[DFT (r2SCAN)] orthorhombic PdRh6Hf5 in Immm: V/N = 16.6 A^3/atom
[r²SCAN+U] monoclinic Mn2NbO7P in Cm: V/N = 12.8 A^3/atom
[DFT (r2SCAN)] Ag3GaAl2 in Pmmn: V/N = 16.5 A^3/atom
[DFT (r2SCAN)] tetragonal La5Si2Te in I4/mcm: V/N = 30.2 A^3/atom
[r²SCAN+rVV10] monoclinic Ba4PBr2Cl in P2/m: V/N = 34.5 A^3/atom
[DFT (r2SCAN)] tetragonal SnPd5Ti in P4/mmm: V/N = 16.6 A^3/atom
[DFT (r2SCAN)] rhombohedral Cr3NiMg2S8 in R-3m: V/N = 18.5 A^3/atom
[DFT (r2SCAN)] Y2IrZn in P21/m: V/N = 22.3 A^3/atom